DFT results

* ScSbGe₂Te₂ (P4mm): r²SCAN DOS within ~0.2 eV of E_F 0.459 states/eV per atom